Crystal; Space group; Theory; Result
LiCl·2H2O; P21/c; r2SCAN+rVV10; "effective hole mass along a direction tilted 9° from the c axis 2.5 m₀; hole effective mass along the b axis 14 m₀; hole effective mass m_h* at 9° from the (100) normal 18 m₀"
LuFeH5; Cmcm; r2SCAN; "hole effective mass along the c axis 4.0 m₀; m*_h,a 13 m₀"
Co2OF3; C2/m; r2SCAN+U; "m*_h,a 8.8 m₀; hole effective mass along the b axis 9.6 m₀"
NaCu2PaCl8; P-1; r2SCAN+rVV10; "hole effective mass at 20° from the normal to the ac plane 2.9 m₀; m_h* at 18° from [10−1] 8.5 m₀"
Ag6W3O8(TeO3)4; C2/c; r2SCAN; "hole effective mass along the b axis 8.0 m₀; hole effective mass along the c axis 16 m₀"
K2Sc2US6; C2/m; r2SCAN+rVV10; "hole effective mass along the b axis 13 m₀; m*_h,a 18 m₀"
ordered KMgSb0.5As0.5; P4mm; r2SCAN+rVV10; "valence-band hole effective mass within the ab plane 0.44 m₀; hole effective mass along the c axis 31 m₀"
PbLuCuSe3; Cmcm; r2SCAN; "m*_h,a 0.39 m₀; hole effective mass along the c axis 1.4 m₀; hole effective mass along the b axis 2.3 m₀"